First-principles data

At the r2SCAN meta-GGA level, aluminum at the Σ7 (321)[-111] symmetric tilt grain boundary in fcc rhodium (one impurity atom per 0.81 nm²) (remark: not checked against measurements; the host has moments that may be an artifact) shows a free-surface segregation energy from a substitutional site in bulk Rh (negative if bound) (solute at its most stable site on either fracture surface) of -0.40 eV.
According to transition-state theory with Eckart tunneling on PBE0-D3(BJ)//ωB97X-D3(BJ), the homogeneous gas reaction in which SiH2I2 and Al(C2H5)3 swap ligands to yield SiHI2CH2CH3 and AlH(C2H5)2 (remark: not checked against measurements) has a log10 of the rate constant in cm³ molecule⁻¹ s⁻¹ (100 °C, high-pressure limit) of -22.2, a log10 of the rate constant in cm³ molecule⁻¹ s⁻¹ (200 °C, high-pressure limit) of -21.0, a log10 of the rate constant in cm³ molecule⁻¹ s⁻¹ (300 °C, high-pressure limit) of -20.2 and a log10 of the rate constant in cm³ molecule⁻¹ s⁻¹ (400 °C, high-pressure limit) of -19.6.
According to LAK on r2SCAN geometries, an In atom (bonded to 5 O; to 6 O without the defect; 2.47 Å from the defect) at an O vacancy holding one H (charge +1; as H on metal; the missing O was bonded to 3 In and 1 Zn; nearest metals Zn at 2.0 Å, In at 2.2 Å, In at 2.5 Å, In at 2.5 Å and In at 3.6 Å) in amorphous In-Ga-Zn oxide (In:Ga:Zn = 3:1:2) (remark: such values missed their lab check, which had only other elements; a learned potential made the glass) has a quadrupole coupling C_Q of ¹¹⁵In of -161 MHz.
According to B2GP-PLYP-D3(BJ)//ωB97X-D3(BJ), the gas-phase dissociative ionization e⁻ + CoMe(CO)4 → Co(CO)4⁺ + CH3 + 2 e⁻ (remark: not checked against measurements; the double hybrid and the other functionals disagree; a ground state's spin is unsure) has a thermochemical threshold energy at 0 K of 10.52 eV.
According to optB88-vdW//rev-vdW-DF2, CH2CHCC(ads) → CHCHCC(ads) + H(ads) on the Mo(321) surface (remark: the same calculation in rev-vdW-DF2 missed its lab check) has an activation barrier from the adsorbed reactant of 0.60 eV.
At the ωB97M-V//ωB97X-D3(BJ) level, the gas-phase dissociative ionization e⁻ + SiH3(Me-amd) → SiH3⁺ + Me-amd + 2 e⁻ (Me-amd: N,N'-dimethylacetamidinato) (remark: not checked against measurements) shows a thermochemical threshold energy at 0 K of 11.92 eV.
According to rev-vdW-DF2 on r2SCAN+rVV10 geometries, the reaction Si-Si + H2 → Si-H + H-Si of one molecule with one Si-Si bond in hydrogenated amorphous silicon, with 10% H (modelled as H12Si108) (at one 2.36 Å bond picked as typical, with the attacked Si bonded to 4 Si, and the leaving Si to 4 Si at angles of 88°, 102° and 111° to the bond) (remark: the same calculation in r2SCAN+rVV10 missed its lab check on reaction energies; a learned potential made the glass; other bonds change too; some cells of the glass have a lower form) has a reaction energy (from the free gas and the empty glass, negative if favourable) of 0.90 eV.
At the dielectric-dependent range-separated hybrid r2SCAN level, Bi substituting for Mo in free-standing monolayer 2H-MoS2 (remark: such values missed their lab check) shows a transition level above valence band (+1/0) of 0.56 eV, a transition level below conduction band (+1/0) of 2.20 eV, a transition level relative to the vacuum level (+1/0) of -6.10 eV, a transition level above valence band (0/-1) of 1.44 eV, a transition level below conduction band (0/-1) of 1.32 eV and a transition level relative to the vacuum level (0/-1) of -5.22 eV.